Simulation summary

Ti-site co-substituted BaTiO3 perovskite (1 Mg + 1 W, 8-f.u. cell), most stable configuration found, cell and ions fully relaxed, Cm symmetry; r2SCAN+rVV10 (remark: not checked against measurements); average length of the bonds to magnesium 2.119 Å; length of the shortest bond to any magnesium atom 2.103 Å; Mg-site ECoN 6; maximum Mg displacement from the ideal position 0.03 Å; maximum O displacement from the ideal position 0.15 Å